| crystal | space group | system | method | remark | result |
|---|---|---|---|---|---|
| Al5Pd2Ba (010) | Immm | slab thickness = 14.6 Å | r²SCAN+SOC | - | DOS within ~0.2 eV of EF 0.357 states/eV per atom |
| In4SbSe3 | I4/mmm | - | LDA | - | DOS within ~0.2 eV of EF 0.357 states/eV per atom |
| AgY2Se (001) | Cmcm | slab thickness = 6.2 Å | r2SCAN | - | DOS within ~0.2 eV of EF 0.804 states/eV per atom |
| Pt6Ge3Si (010) | Amm2 | slab thickness = 7.0 Å | r²SCAN+SOC | - | DOS within ~0.2 eV of EF 0.460 states/eV per atom |
| MnSc2Ge2 (100) | P4/mbm | slab thickness = 6.5 Å | PBEsol | not the ground state | DOS within ~0.2 eV of EF 0.920 states/eV per atom; largest atomic spin magnetic moment 3.380 Bohr magnetons |
| AlRhRuNb (110) | P4mm | slab thickness = 8.5 Å | r2SCAN | - | DOS within ~0.2 eV of EF 0.529 states/eV per atom |
| MoWTa3 | C2/m | - | PBEsol | - | DOS within ~0.2 eV of EF 0.764 states/eV per atom; G_Hill 79.93 GPa; Young's modulus E in the Hill approximation 216.0 GPa; ν_VRH 0.351; longitudinal sound speed in the polycrystalline material 4.613 km/s; polycrystalline transverse sound velocity 2.208 km/s |
| GaPtBa (001) | P2_13 | slab thickness = 13.6 Å | r2SCAN | - | DOS within ~0.2 eV of EF 0.543 states/eV per atom |
| La5P4As | - | (001) surface slab, thickness ≈ 11 Å, indexed as {110} in the underlying cubic cell, Sc substituted for the outermost La | HSE06 | - | DOS within ~0.2 eV of EF 0.380 states/eV per atom |
| Al5Ta4 | I4/mmm | - | PBEsol | - | DOS within ~0.2 eV of EF 0.373 states/eV per atom; G_Hill 85.25 GPa; Young's modulus E in the Hill approximation 216.3 GPa; elastic stiffness coefficient c11 279.7 GPa; elastic stiffness coefficient c12 65.12 GPa; elastic stiffness coefficient c13 116.0 GPa |
| RhZnLaGe2 (100) | I-4m2 | slab thickness = 6.2 Å | HSE06 | - | DOS within ~0.2 eV of EF 0.492 states/eV per atom |
| Zr2TaFe | P4mm | (110) surface, 4.4 Å film | LDA | - | DOS within ~0.2 eV of EF 1.277 states/eV per atom; largest atomic spin magnetic moment 0.004 Bohr magnetons |